Calculated properties

## wurtzite ZnO with Na on 8.33% of the cation sites and compensating vacancies on 4.17% of the O sites, stress-free, one quasi-random Zn44Na4O46 cell
HSE06 hybrid DFT results
remark: not checked against measurements
squared thickness-mode coupling factor k_t²: 7.3 %

## wurtzite polymorph of Al0.67Sc0.33N with As substituting for 8.33 of every 100 anions, fully relaxed Al32Sc16N44As4 supercell, one special quasi-random structure
r2SCAN+rVV10 results
remark: this method missed its lab check
squared thickness-mode coupling factor k_t²: 8.6 %

## wurtzite-type GaN with magnesium substituted on 16.7% and hafnium on 16.7% of the cation sites, (0001) film, in-plane biaxial strain 0%, a single quasi-random Ga32Mg8Hf8N48 configuration
DFT-LDA results
remark: not checked against measurements
squared thickness-mode coupling factor k_t²: 9.5 %

## Ca-substituted wurtzite GaN, 18.8% on cation sites, with 6.25% of N sites vacant to compensate, fully relaxed Ga39Ca9N45 supercell, one special quasi-random structure
r2SCAN+rVV10 results
remark: not checked against measurements
squared thickness-mode coupling factor k_t²: 4.6 %